DFT results

a shorted capacitor of wurtzite AlN (0001) between Ru(0001) electrodes (8 cation planes thick, hcp Ru strained to fit the film, abrupt single-domain model, with 1/3 H added for each outermost cation at its top interface, polarized toward the top interface, at the interface that the polarization points toward) was studied in r2SCAN+rVV10 (remark: not checked against measurements), where its areal density of H(film)–Ru(electrode) contacts equals 12.0 per nm², its min. contact length (film H to electrode Ru) equals 1.84 Å, its average H(film)–Ru(electrode) contact distance equals 1.86 Å, its areal density of Al(film)–Ru(electrode) contacts equals 24.0 per nm², its min. contact length (film Al to electrode Ru) equals 2.67 Å and its average Al(film)–Ru(electrode) contact distance equals 2.88 Å. Within optB86b-vdW, the GaSe/In2Te3 heterobilayer with polar α-In2Se3-type In2Te3 (2×2 on √3×√3 cells, rotated by 30°, the polar layer strained to fit, the polar layer's dipole towards GaSe, which lies on its fourfold side) (remark: not checked against measurements) is found to have an electrostatic potential jump across the slab, top minus bottom vacuum of 0.843 V. Within r2SCAN, GaP (F-43m) with C on 6.25% of the Ga sites (1.5×10²¹ cm⁻³) (periodic array of neutral dopants, at the undoped r2SCAN lattice, no spin-orbit coupling) (remark: not checked against measurements) is found to have a computed Eg (undoped host) of 1.848 eV. Within rev-vdW-DF2, CH2C(CH)N on the Al/Cu-terminated (101) facet of the θ phase of CuAl2 (remark: this method missed its lab check) is found to have a formation energy E_f with respect to gaseous CH4, NH3 and H2 of 3.15 eV.